Computed values

1. LiNaZnS2 (C2/c): DFT-HSE06 formation energy from the elements -1.1 eV/atom